Computed values

Crystal & Symmetry & Method & Result & expt. \\
\hline
Cu$_{2}$GeK$_{2}$S$_{4}$ & #13 & HSE06 & theoretical minimum direct energy gap 2.67 eV; theoretical band gap including spin-orbit coupling 2.60 eV & Cu2GeK2S4 (monoclinic): band gap 2.3 eV (single crystal) \\
AlHgInTe$_{4}$ & #82 & r²SCAN+rVV10 & Al quadrupolar coupling constant C$_{Q}$ (absolute value) 1.23 MHz; highest nuclear quadrupole resonance frequency of aluminum 0.369 MHz; EFG V$_{zz}$ (Te) -22.8 ×10²¹ V/m²; quadrupole asymmetry parameter for tellurium 0.46 & - \\
GaIrTi$_{2}$ & #216 & r2SCAN & Fermi-level density of states g(E$_{F}$) in the presence of SOC 0.47 per eV per atom & - \\
Ti2Fe3Ir & P63/mmc & r2SCAN & DOS at E$_{F}$ 0.91 per eV per atom & - \\
Ca$_{2}$Cr$_{2}$O$_{7}$ & #2 & r²SCAN+U & volume 13 Å³/atom & - \\
BiCu$_{2}$Y$_{2}$ & #127 & r2SCAN & volume 22 Å³/atom & - \\
HK$_{4}$P & #15 & HSE06 & theoretical VBM–CBM gap 1.2 eV & - \\
K2Zn(SeO3)2 & R-3m & r2SCAN & volume 15 Å³/atom & - \\